DFT results

With harmonic transition-state theory on rev-vdW-DF2, we obtain for the reaction C2H2* + O* → CHC* + OH* on the Mo(110) surface (remark: this method missed its lab check on barriers) a log10 of the forward rate coefficient in s⁻¹ per surface site at 200 °C, for unit coverages of the reactants of -4.1, a log10 of the forward rate coefficient in s⁻¹ per surface site at 300 °C, for unit coverages of the reactants of -1.1, a log10 of the forward rate coefficient in s⁻¹ per surface site at 400 °C, for unit coverages of the reactants of 1.1 and a lg(k_rev/s⁻¹) at 300 °C, site-normalised, unit coverages of 8.3.
Calculations on the reaction Rh(acac)(cod)* → Rh(CH3C(O)CHC(CH2)O)(cod)* + H* on Rh(211) (acac: acetylacetonate, cod: 1,5-cyclooctadiene) with harmonic transition-state theory on r2SCAN+rVV10//rev-vdW-DF2 (remark: the same calculation in rev-vdW-DF2 missed its lab check on barriers; the slab's lower magnetic state isn't used) yield a log10 of the forward rate coefficient in s⁻¹ at 200 °C of 9.1, a log10 of the forward rate coefficient in s⁻¹ at 300 °C of 9.7, a log10 of the forward rate coefficient in s⁻¹ at 400 °C of 10.1, a lg(k_rev/s⁻¹) at 300 °C, site-normalised, unit coverages of -2.5 and a log10 of the fraction of gas-phase collisions with the surface that lead to reaction at 300 °C of 0.0.